Computed values

InScSe2 (space group R-3m), (11-20) face, 3.9 Å film by LDA → electron affinity 3.93 eV
zirconium triselenide (ZrSe3) (space group P21/m), atomically thin sheet, 1 layer by r2SCAN+D3(BJ) → mean distance to the nearest neighbour 2.539 Å, height between the outermost atoms 6.212 Å, lattice constant a 3.760 Å, lattice constant b 5.443 Å
AlNb6W (space group Pm-3), neutral aluminum-on-tungsten antisite defect (Al_W), 32-atom cell by r2SCAN → density of states within about 0.4 eV of the Fermi level 0.862 states/eV per atom
Cu2V (space group I4/mmm) by WC (remark: doubtful: it includes the strain energy of another functional's geometry) → formation energy 0.08 eV per atom
HfMoO5 (space group C2/c) by r2SCAN → density 5.194 g/cm³, mean distance to the nearest neighbour 1.826 Å, lattice constant a 8.202 Å, lattice constant b 8.125 Å, lattice constant c 7.773 Å, β of the conventional cell 119.0 °
SSeTe2Zr2 (space group Pm), atomically thin sheet, 3 layers by r2SCAN+D3(BJ) → cleavage energy 0.37 J/m²
VCo6Ge (space group P4/mmm), In substituting for Ge, 1 in 4 by r2SCAN (remark: doubtful) → density of states within about 0.4 eV of the Fermi level 0.799 states/eV per atom, spin polarisation near the Fermi level -51.62 %, net spin moment of the cell 32.65 μB, largest spin moment on one atom 1.750 μB
ordered InP0.75As0.25 (space group R3m), (11-20) face, 4.2 Å film by r2SCAN → surface energy 0.55 J/m²
Ag8ScZn2 (space group C2/m), (110) face, 11.9 Å film by r2SCAN+SOC → density of states within about 0.2 eV of the Fermi level 0.406 states/eV per atom
B8 aluminium phosphide, tin-on-aluminum substitution (Sn_Al), 1 in 36 by PBEsol → substitution energy 1.33 eV
MgNY3 (space group R-3c) by SevenNet-l3i5 (machine-learned potential) (remark: doubtful) → formation energy -0.83 eV per atom
BaO6ScSrTi (space group F-43m) by vdW-DF-cx → formation energy -3.36 eV per atom
FNbO4Zr (space group P2221), sulfur-on-oxygen substitution (S_O) (next to 1 Nb), 1 in 16 by HSE06 (remark: doubtful: it includes the strain energy of another functional's geometry) → substitution energy 3.52 eV
vanadium diselenide (VSe2) (space group P63/mmc) by rVV10+SOC → density of states within about 0.4 eV of the Fermi level 0.574 states/eV per atom, largest spin moment on one atom 0.900 μB, largest orbital moment on one atom, in size 0.008 μB
CuO4Rh2 (space group Fd-3m), neutral rhodium vacancy (V_Rh), 28-atom cell by HSE06 → density of states within about 0.4 eV of the Fermi level 0.121 states/eV per atom, spin polarisation near the Fermi level -84.86 %, net spin moment of the cell 7 μB, largest spin moment on one atom 0.731 μB
Ge3Sn4 (space group P1), neutral germanium vacancy (V_Ge) (site 6 of 6), 28-atom cell, Sn-rich by PBEsol → formation energy 1.56 eV
AgAuCuIn3 (space group C2/m), neutral gold-on-silver antisite defect (Au_Ag), 36-atom cell by PBEsol → density of states within about 0.4 eV of the Fermi level 0.338 states/eV per atom
Ni3Rh2 (space group Immm), (001) face, 19.2 Å film by SOGGA → density of states within about 0.2 eV of the Fermi level 1.769 states/eV per atom, spin polarisation near the Fermi level -29.88 %, largest spin moment on one atom 0.765 μB
Au8CuTi (space group C2/m) by r2SCAN → density of states within about 0.4 eV of the Fermi level 0.423 states/eV per atom, energy of mixing from TiAu9 and TiCu9 in the C2/m structure -24.26 meV/atom
Ru2Y3Zn (space group P4/mmm), (110) face, 7.2 Å film by r2SCAN+SOC → work function 3.73 eV
SnZr2 (space group Pnma), neutral interstitial zirconium (Zr_i), 24-atom cell by v2-sregTM → density of states within about 0.4 eV of the Fermi level 0.816 states/eV per atom
Ti6NO (space group R-3), neutral N vacancy, 32-atom cell, from the pure elements by PET-OMat-S (machine-learned potential) → formation energy 4.04 eV
Ge3NiPd4Pt (space group P1), neutral germanium vacancy (V_Ge) (site 1 of 3), 27-atom cell, from the pure elements by HSE06 (remark: doubtful: it includes the strain energy of another functional's geometry) → formation energy 2.81 eV
Mg2Zn3SSe4 (space group R3m) by HISS → electron effective mass 0.19 electron masses